{"formula": "Y2Cu2Al", "sg": "Immm", "xc": "DFT-r2SCAN", "net magnetic moment [μB per atom]": 0.1}
{"formula": "KPuSnF6", "sg": "P3", "xc": "DFT-r2SCAN", "net magnetic moment [μB per atom]": 0.0}
{"formula": "Fr2NaAmI6", "sg": "Fm-3m", "xc": "r²SCAN+rVV10", "net magnetic moment [μB per atom]": 0.6}
{"formula": "Ca2NpF8", "sg": "I4/mmm", "xc": "DFT-r2SCAN", "net magnetic moment [μB per atom]": 0.3}
{"formula": "Ca2NiMnO6", "sg": "P312", "xc": "r²SCAN+U", "net magnetic moment [μB per atom]": 0.3}
{"formula": "C30H40CoN6", "sg": "P-1", "xc": "r²SCAN+rVV10", "net magnetic moment [μB per atom]": 0.0}
{"formula": "Ca3Mg3In2", "sg": "P-62m", "xc": "DFT-r2SCAN", "net magnetic moment [μB per atom]": 0.0}
{"formula": "Sc3FeSi3", "sg": "C2/m", "xc": "DFT-r2SCAN", "net magnetic moment [μB per atom]": 0.0}